Computed values

TeSe2 (Cmmm); RPA@r2SCAN; energy per atom referenced to the C2 structure: 151.8 meV atom⁻¹
TeS2 (P-3m1); HSE06+D3 (remark: doubtful: two programs disagree under rev-vdW-DF2); energy per atom referenced to the C2 structure: 119.5 meV atom⁻¹